Computed values

r2SCAN predicts that Cs2RbCdF6 [C2/m] has a density of states within about 0.2 eV of the Fermi energy of 0.877 states/eV per atom.